Computed values

r2SCAN run on CaFeOSe [Pnma, orthorhombic] finished: gravimetric heat capacity at constant volume (298 K) = 0.461 J/g·K
r2SCAN run on MgTiTeO₆ [P-31c, trigonal] finished: gravimetric heat capacity at constant volume (298 K) = 0.545 J/g·K
r2SCAN+rVV10 run on InS [R-3m] finished: gravimetric heat capacity at constant volume (298 K) = 0.313 J/g·K
r2SCAN+rVV10 run on caesium tetrabromocadmate [Pnma, orthorhombic] finished: gravimetric heat capacity at constant volume (298 K) = 0.246 J/g·K
r2SCAN+U run on BaSr₂CrO₅ [I4/mcm, tetragonal] finished: gravimetric heat capacity at constant volume (298 K) = 0.424 J/g·K
r2SCAN run on Sr₅CaO₆ [C2/m, monoclinic] finished: gravimetric heat capacity at constant volume (298 K) = 0.464 J/g·K
r2SCAN+U run on InMoO4 [C2/c] finished: gravimetric heat capacity at constant volume (298 K) = 0.413 J/g·K
r2SCAN+rVV10 run on FrCmCl₄ [P-1, triclinic] finished: gravimetric heat capacity at constant volume (298 K) = 0.235 J/g·K
r2SCAN run on trimagnesium dinitride [P6₃/mmc, hexagonal] finished: gravimetric heat capacity at constant volume (298 K) = 0.921 J/g·K
r2SCAN run on TaRuSb [F-43m, cubic] finished: gravimetric heat capacity at constant volume (298 K) = 0.174 J/g·K
r2SCAN run on Bi₂CrO₆ [Aea2, orthorhombic] finished: gravimetric heat capacity at constant volume (298 K) = 0.313 J/g·K
r2SCAN+rVV10 run on MgHgTe2 [P3m1] finished: gravimetric heat capacity at constant volume (298 K) = 0.200 J/g·K